Simulation summary

According to r2SCAN+SOC, Pd3Pt7 (C2/m) has a magnetocrystalline anisotropy energy per unit volume of 0.70 MJ/m³, a magnetocrystalline anisotropy (MCA) of 0.067 meV per magnetic atom, a μ₀H_a of 8.8 T, a κ (magnetic hardness) of 4.67 and a theoretical maximum energy product of 8 kJ/m³.
According to r2SCAN+SOC, the titanium manganese antimonide Ti2Mn3Sb2 (R3m) has a magnetocrystalline anisotropy energy per unit volume of -0.066 MJ/m³ and a magnetocrystalline anisotropy (MCA) of -0.010 meV per magnetic atom.
At the r2SCAN+SOC level, LaMn2Si2B (P4/mmm) shows a magnetocrystalline anisotropy energy per unit volume of -0.49 MJ/m³ and a magnetocrystalline anisotropy (MCA) of -0.14 meV per magnetic atom.
At the r2SCAN+SOC level, Zr4CoZn3 (P4/mmm) shows a magnetocrystalline anisotropy energy per unit volume of 0.087 MJ/m³ and a magnetocrystalline anisotropy (MCA) of 0.078 meV per magnetic atom.
At the r2SCAN+SOC level, 3R-LiTiS2 (R-3m) shows a magnetocrystalline anisotropy energy per unit volume of -0.033 MJ/m³ and a magnetocrystalline anisotropy (MCA) of -0.014 meV per magnetic atom.
According to r2SCAN+SOC, the vanadium gold gallium nitride V4AuGaN2 (P-6m2) has a magnetocrystalline anisotropy energy per unit volume of -0.31 MJ/m³ and a magnetocrystalline anisotropy (MCA) of -0.047 meV per magnetic atom.
According to r2SCAN+SOC, CrCoNi2 (Pmmn) has a magnetocrystalline anisotropy energy per unit volume of 0.63 MJ/m³ and a magnetocrystalline anisotropy (MCA) of 0.087 meV per magnetic atom.
According to r2SCAN+SOC, CrSbSe2 (R-3m) has a magnetocrystalline anisotropy energy per unit volume of -0.028 MJ/m³ and a magnetocrystalline anisotropy (MCA) of -0.017 meV per magnetic atom.